Computed values

crystal & system & functional & remark & net per-cycle Pt growth at 100 °C [atoms/nm²] & net per-cycle Si growth at 100 °C [atoms/nm²] & net per-cycle Pt growth at 200 °C [atoms/nm²] & net per-cycle Si growth at 200 °C [atoms/nm²] \\
\hline
thermal ALD of PtSi on Si-terminated PtSi(011) (axes b < a < c) from Pt(CH3)2(cod), then SiH4 & doses: 10 Pa for 2 s then 100 Pa for 10 s, with 5 s purges, cod: 1,5-cyclooctadiene & a mean-field microkinetic model on r2SCAN+rVV10//rev-vdW-DF2 (worse than guessing on published processes) & this model missed its lab check; growth from the precursor alone may be false; the model has no sink for the precursor's carbon, so any that stays limits growth; saturation is unsure, as dense layers rebuild the surface; no growth of PtSi, with solid SiC favoured; that may be false, as this functional puts deposition too far uphill; not yet steady & 0.00 & 0.0050 & 0.0051 & 0.0051 \\